Task: estimate the r2SCAN+rVV10 result for Cs₃RbCdCr₃Br₁₂ (space group R-3).
Answer: calculated VBM–CBM gap 0.00 eV

Q: What does G0W0 with spin-orbit coupling give for CaLa₂As₂Te (space group P3m1)?
A: The calculated VBM–CBM gap is 0.70 eV.

Q: What does DFT-r2SCAN give for clinopyroxene ZnSiO₃?
A: The calculated VBM–CBM gap is 4.21 eV.

Task: estimate the DFT-HSE06 result for KNaRuO₄ (space group Pnna).
Answer: calculated VBM–CBM gap 2.45 eV

Q: What does DFT-HSE06 give for Mg₃B₆C₈ (space group P6₃)?
A: The calculated VBM–CBM gap is 1.75 eV.

Q: What does r2SCAN+D4 give for AuGeSb (space group P2₁3)?
A: The calculated VBM–CBM gap is 0.00 eV.

Task: estimate the r2SCAN+U result for Sr3NiO3(O2) (space group Pmm2).
Answer: calculated VBM–CBM gap 1.21 eV

Q: What does DFT-HSE06 give for Ba3Mn2Cu4As2Te4 (space group I4/mmm)?
A: The calculated VBM–CBM gap is 1.01 eV.

Q: What does DFT-r2SCAN give for Mg₄(CN₂)N₂ (space group Pnma)?
A: The calculated VBM–CBM gap is 2.54 eV.

Task: estimate the DFT-r2SCAN result for SrSc₂TiS₆ (space group P2₁/c).
Answer: calculated VBM–CBM gap 0.82 eV

Task: estimate the DFT-HSE06 result for Gd₅Ru₂O₁₂ (space group C2/m).
Answer: calculated VBM–CBM gap 2.11 eV

Q: What does r2SCAN+rVV10 give for Bi₂SnO₄ (space group P4₂/mbc)?
A: The calculated VBM–CBM gap is 0.00 eV.

Task: estimate the DFT-r2SCAN result for InVO₃ (space group Pm-3m).
Answer: calculated VBM–CBM gap 0.00 eV

Task: estimate the DFT-r2SCAN result for Nb3Cr2In (space group Pm).
Answer: calculated VBM–CBM gap 0.00 eV

Q: What does r2SCAN+U give for Mn₂O(PO₄) (space group P2₁/c)?
A: The calculated VBM–CBM gap is 0.00 eV.

Task: estimate the DD-r2SCANH with spin-orbit coupling result for Li₆Mg₆GaAlP₈ (space group F-43m).
Answer: calculated VBM–CBM gap 2.81 eV

Q: What does HSE06+D3 give for BaFe₂O₃(OH)₂·9H₂O (space group P-1)?
A: The calculated VBM–CBM gap is 4.60 eV.

Task: estimate the DFT-r2SCAN result for BiCr₂O₅ (space group P2₁/c).
Answer: calculated VBM–CBM gap 1.11 eV

Task: estimate the DFT-HSE06 result for Na₄CdOF₄ (space group P4/mmm).
Answer: calculated VBM–CBM gap 1.82 eV

Q: What does r2SCAN+U give for MnScThO₅ (space group P2₁/c)?
A: The calculated VBM–CBM gap is 2.11 eV.

Q: What does r2SCAN+U give for La₂MgGeO₆ (space group R3)?
A: The calculated VBM–CBM gap is 4.21 eV.

Q: What does r2SCAN+rVV10 give for Mo₂S₅ (space group Cmcm)?
A: The calculated VBM–CBM gap is 0.00 eV.

Task: estimate the r2SCAN+U result for NiMnO₂ (space group Pmma).
Answer: calculated VBM–CBM gap 2.19 eV

Q: What does B3LYP give for Ca₃TbAlTi₃O₁₂ (space group Ia-3) (remark: 4f levels left out)?
A: The calculated VBM–CBM gap is 5.96 eV.

Task: estimate the r2SCAN+rVV10 result for ZrSnS₄ (space group P-3m1).
Answer: calculated VBM–CBM gap 1.23 eV

Measurements on B2O3 (phase not stated) find a band gap of 9.0 eV.
Task: estimate the r2SCAN+rVV10 result for B₂O₃ (space group Fdd2).
Answer: calculated VBM–CBM gap 7.46 eV

Q: What does DFT-HSE06 give for AlSi₃C₃N (space group P3m1)?
A: The calculated VBM–CBM gap is 3.01 eV.

Q: What does DFT-r2SCAN give for Ti4MnC5 (space group I4/m)?
A: The calculated VBM–CBM gap is 0.00 eV.

Q: What does DFT-HSE06 give for KTl₂Fe₃O₆ (space group P2₁)?
A: The calculated VBM–CBM gap is 3.07 eV.

Task: estimate the DFT-r2SCAN result for Be₂AlGe₂N₅ (space group P2₁).
Answer: calculated VBM–CBM gap 4.16 eV

Task: estimate the r2SCAN+rVV10 result for CuAl2SbO6 (space group Pna21).
Answer: calculated VBM–CBM gap 0.66 eV

Q: What does DFT-HSE06 give for BiNiO₂F (space group Cc)?
A: The calculated VBM–CBM gap is 3.60 eV.